formula; symmetry; case; theory; directional harmonic mean hole mass ⟨1/m_h*⟩⁻¹ [m_e]
C16H24B2P2; #2; P = 1 GPa; r2SCAN+D3(BJ); 1.749